compound	symmetry	system	theory	lattice parameter a [Å]	lattice parameter c [Å]	crystal density [g cm⁻³]	average nearest-neighbour interatomic distance [Å]
Li2YO6I	R-3	at 8 GPa	DFT (r2SCAN)	5.028	14.89	4.977	1.903
ordered Mg2Ge0.5Sn0.5	R-3m	-	DFT (r2SCAN)	4.640	22.69	3.398	2.796